Simulation summary

Within DFT (r2SCAN), a pair of substitutional molybdenum (replacing ruthenium) and interstitial hydrogen atoms in ruthenium in No. 194 (cell with 96 lattice sites, defect–defect distance 1.99 Å, 4 bridging host atoms, H 5-fold coordinated to Ru) is found to have a relaxation volume change ΔV_rel on pairing of -0.1 Å³, a greatest distance moved by a host atom of 0.05 Å, a QTAIM atomic charge q(Mo) of 0.84 e, a nearest Mo–Ru separation of 2.61 Å, a displacement of Mo from the ideal lattice site of 0.05 Å and a QTAIM atomic charge q(H) of -0.24 e.
The interstitial-interstitial C–N complex in ruthenium aluminide in No. 221 (CsCl type structure, 108-site supercell, 3.02 Å apart, sharing 2 host neighbours, C beside 2 Al and 4 Ru, N beside 2 Al and 4 Ru) was studied in DFT (r2SCAN), where its relaxation volume change ΔV_rel on pairing equals 0.1 Å³, its greatest distance moved by a host atom equals 0.44 Å, its QTAIM atomic charge q(C) equals -1.54 e, its nearest C–Al separation equals 1.93 Å, its QTAIM atomic charge q(N) equals -1.68 e and its nearest N–Al separation equals 1.84 Å.
Within DFT (r2SCAN), a pair of substitutional silicon (replacing copper) and interstitial oxygen atoms in copper dialuminide in No. 140 (θ-type cell of 96 sites, r = 5.62 Å, zero common host neighbours, 4 Al around O) is found to have a relaxation volume change ΔV_rel on pairing of 0.1 Å³, a greatest distance moved by a host atom of 0.24 Å, a QTAIM atomic charge q(Si) of -2.09 e, a nearest Si–Cu separation of 2.34 Å, a displacement of Si from the ideal lattice site of 0.02 Å and a QTAIM atomic charge q(O) of -1.82 e.
The Cl-O pair (both atoms off-center substitutionals on Ir sites) in iridium in No. 225 (108 sites, Cl–O distance 2.48 Å, site-to-site distance 2.72 Å, zero shared host neighbours, Cl 3-fold and O 3-fold coordinated by Ir) was studied in DFT (r2SCAN), where its relaxation volume change ΔV_rel on pairing equals 0.3 Å³, its greatest distance moved by a host atom equals 0.16 Å, its QTAIM atomic charge q(Cl) equals -0.29 e, its nearest Cl–Ir separation equals 2.29 Å, its displacement of Cl from the ideal lattice site equals 0.79 Å and its QTAIM atomic charge q(O) equals -0.82 e.
Within DFT (r2SCAN), the F-O pair (both atoms off-center substitutionals on Ni sites) in nickel monoaluminide in No. 221 (CsCl-type, 108 sites, relaxed pair distance 2.39 Å, unrelaxed site spacing 4.05 Å, sharing 2 host nearest neighbours, F neighbours 2 Al, O neighbours 4 Al + 1 Ni) is found to have a relaxation volume change ΔV_rel on pairing of 0.7 Å³, a greatest distance moved by a host atom of 0.39 Å, a QTAIM atomic charge q(F) of -0.99 e, a nearest F–Al separation of 1.89 Å, a displacement of F from the ideal lattice site of 0.86 Å and a QTAIM atomic charge q(O) of -1.69 e.
Within DFT (r2SCAN), a pair of substitutional copper (replacing cobalt) and interstitial carbon atoms in cobalt in No. 225 (cell with 108 lattice sites, defect–defect distance 3.04 Å, 3 bridging host atoms, C 6-fold coordinated to Co) is found to have a relaxation volume change ΔV_rel on pairing of 0.0 Å³, a greatest distance moved by a host atom of 0.12 Å, a QTAIM atomic charge q(Cu) of -0.11 e, a nearest Cu–Co separation of 2.49 Å, a displacement of Cu from the ideal lattice site of 0.01 Å and a QTAIM atomic charge q(C) of -0.96 e.
The Ni_Cu–Cl_Cu defect pair in copper in No. 225 (108-site cell, d_pair = 3.72 Å, site-to-site distance 3.57 Å, 4 host neighbors in common) was studied in DFT (r2SCAN), where its relaxation volume change ΔV_rel on pairing equals 0.0 Å³, its greatest distance moved by a host atom equals 0.10 Å, its QTAIM atomic charge q(Ni) equals -0.08 e, its nearest Ni–Cu separation equals 2.50 Å, its displacement of Ni from the ideal lattice site equals 0.04 Å and its QTAIM atomic charge q(Cl) equals -0.61 e.
Within DFT (r2SCAN), the Ru-Ru pair (Ru on Mo's site) in Mo in Im-3m (108-site supercell, 2.92 Å apart, on lattice sites 2.73 Å apart, sharing no host neighbours) is found to have a relaxation volume change ΔV_rel on pairing of 0.1 Å³, a greatest distance moved by a host atom of 0.04 Å, a QTAIM atomic charge q(Ru) of -0.78 e, a nearest Ru–Mo separation of 2.65 Å and a displacement of Ru from the ideal lattice site of 0.09 Å.